{"formula": "ZrPt2S5Se", "sg": "Cm", "xc": "r2SCAN+rVV10", "remark": "doubtful", "effective mass of electrons [m_e]": 0.69}
{"formula": "Pb3ZnS3Se", "sg": "P3m1", "xc": "r2SCAN meta-GGA", "effective mass of electrons [m_e]": 0.54}
{"formula": "Ba2SiGeSe6", "sg": "C2", "xc": "r2SCAN meta-GGA", "effective mass of electrons [m_e]": 0.47}
{"formula": "Ba3Se2Te", "sg": "P-3m1", "xc": "PBEsol+D3", "effective mass of electrons [m_e]": 0.36}
{"formula": "CdZn4Te5", "sg": "R3m", "xc": "vdW-DF-cx", "effective mass of electrons [m_e]": 0.07}
{"formula": "As2S2Te", "sg": "R3m", "xc": "r2SCAN+SOC", "effective mass of electrons [m_e]": 0.45}
{"formula": "Be2Zn3S3Te2", "sg": "R3m", "xc": "SG4", "effective mass of electrons [m_e]": 0.19}
{"formula": "NaZnAsO4", "sg": "I-4", "xc": "GGA-PBEsol", "effective mass of electrons [m_e]": 0.44}
{"formula": "CsPbSe3", "sg": "P-1", "xc": "GGA-PBEsol", "remark": "doubtful: two programs disagree under PBEsol", "effective mass of electrons [m_e]": 0.36}
{"formula": "RbAlIn2Cl6", "sg": "R3", "xc": "GGA-PBEsol", "effective mass of electrons [m_e]": 1.45}
{"formula": "BeMg3SeS3", "sg": "Cm", "xc": "r2SCAN meta-GGA", "effective mass of electrons [m_e]": 0.31}
{"formula": "Al2S2Se", "sg": "Imm2", "xc": "HSE06 hybrid DFT", "effective mass of electrons [m_e]": 0.39}
{"formula": "KBaSb", "sg": "F-43m", "xc": "r2SCAN-L", "remark": "doubtful", "effective mass of electrons [m_e]": 0.25}
{"formula": "AgCuCdGeSe2S2", "sg": "C2", "xc": "AM05+U", "effective mass of electrons [m_e]": 0.07}
{"formula": "TlK4CuO2S", "sg": "P4/mmm", "xc": "MS-B86bl", "effective mass of electrons [m_e]": 0.50}
{"formula": "KNaTeBr6", "sg": "P312", "xc": "r2SCAN meta-GGA", "remark": "doubtful", "effective mass of electrons [m_e]": 1.52}
{"formula": "SrGeV2O8", "sg": "P-3", "xc": "r2SCAN meta-GGA", "effective mass of electrons [m_e]": 2.82}
{"formula": "In2HfBr6", "sg": "C2/m", "xc": "GAM", "remark": "doubtful", "effective mass of electrons [m_e]": 1.69}
{"formula": "B3Al4P3As4", "sg": "R3m", "xc": "GGA-PBEsol", "effective mass of electrons [m_e]": 0.33}
{"formula": "LaSc2AlN4", "sg": "Pmmm", "xc": "TASK", "remark": "doubtful: the gap is so narrow that the bands may be inverted", "effective mass of electrons [m_e]": 0.33}
{"formula": "BaAs2Sb", "sg": "C2/m", "xc": "r2SCAN meta-GGA", "effective mass of electrons [m_e]": 0.32}
{"formula": "Lu2O2S", "sg": "P63/mmc", "xc": "r2SCAN meta-GGA", "remark": "doubtful", "effective mass of electrons [m_e]": 0.50}
{"formula": "SrCd2C3N6", "sg": "C2/m", "xc": "TPSS", "remark": "doubtful", "effective mass of electrons [m_e]": 0.89}
{"formula": "YCd2SbO6", "sg": "R3", "xc": "r2SCAN+rVV10", "effective mass of electrons [m_e]": 0.30}
{"formula": "Ga3BP4", "sg": "R3m", "xc": "GGA-PBEsol", "effective mass of electrons [m_e]": 0.25}
{"formula": "MoW3O12", "sg": "Cm", "xc": "GGA-PBEsol", "remark": "doubtful", "effective mass of electrons [m_e]": 0.39}
{"formula": "Cs2Y2S3Te", "sg": "P3m1", "xc": "r2SCAN meta-GGA", "effective mass of electrons [m_e]": 0.51}
{"formula": "Sn5SSe3Te", "sg": "I4mm", "xc": "HSE06 hybrid DFT", "remark": "doubtful: the gap is so narrow that the bands may be inverted", "effective mass of electrons [m_e]": 0.17}
{"formula": "Na2Li2SrP2", "sg": "R-3m", "xc": "r2SCAN+D3(BJ)-ATM", "effective mass of electrons [m_e]": 0.42}
{"formula": "Sr2P2O7", "sg": "C2/m", "xc": "r2SCAN meta-GGA", "effective mass of electrons [m_e]": 0.51}
{"formula": "InGaP2O8", "sg": "C2", "xc": "r2SCAN+rVV10", "effective mass of electrons [m_e]": 0.56}
{"formula": "LaRhF6", "sg": "R-3", "xc": "rev-vdW-DF2", "remark": "doubtful: it relaxed to a cell whose proportions differ from the given one's by over 8%", "effective mass of electrons [m_e]": 2.02}